Relaxed structures from a DFT study of a free-standing (110) film of 6 cation layers cut from tetragonal (P42/nmc) Hf0.5Zr0.5O2; indexed on a 3.6 × 3.6 × 5.2 Å cell, Hf and Zr in alternate planes, at -1.5% biaxial strain, bare

They can include metastable forms, forms that only their symmetry keeps from distorting, and reference structures, such as a clean host or a free molecule. Many lattices were held, and may come from another functional. Learned potentials proposed many of the starting structures, and made any amorphous part.

A film (6 Hf, 24 O and 6 Zr atoms), relaxed in r2SCAN+rVV10:
36
Lattice="4.9865 0 0 0 5.1029 0 0 0 29.5" pbc="T T F"
O 4.686 3.649 6.997
O 1.95 1.075 7.259
Zr 3.469 4.945 7.891
Hf 0.818 2.44 8.172
O 2.271 3.679 8.756
O 4.276 1.328 9.082
O 4.664 3.893 9.614
O 1.645 1.573 10.028
Hf 3.221 2.767 10.54
Zr 0.452 0.223 10.897
O 1.996 4.09 11.399
O 3.893 1.305 11.863
O 4.348 3.792 12.251
O 1.253 1.017 12.749
Zr 2.831 4.895 13.218
Hf 0.037 2.353 13.607
O 1.614 3.553 14.076
O 3.508 1.268 14.577
O 3.971 3.839 14.923
O 0.879 1.553 15.425
Hf 2.456 2.753 15.893
Zr 4.648 0.211 16.282
O 1.24 4.089 16.751
O 3.132 1.314 17.249
O 3.586 3.802 17.637
O 0.497 1.016 18.101
Zr 2.042 4.883 18.603
Hf 4.259 2.339 18.96
O 0.848 3.533 19.472
O 2.815 1.213 19.886
O 3.204 3.778 20.418
O 0.222 1.427 20.744
Hf 1.675 2.666 21.328
Zr 4.01 0.161 21.609
O 0.543 4.031 22.242
O 2.794 1.457 22.503
